DFT results

PET-OMAD-S (machine-learned potential) gives Tl2Al2SeS3 (C2/m) a mean atomic volume of 28 Å³ per atom.
SCAN gives intermetallic NbPd (P4/nmm) a mean atomic volume of 16 Å³ per atom.
PET-MAD-S 1.6 (machine-learned potential) gives La3Au3AsP2H3 (R3) a mean atomic volume of 18 Å³ per atom.
r2SCAN+rVV10 predicts that the nickel telluride Ni2Te (Cmcm) has a mean atomic volume of 17 Å³ per atom.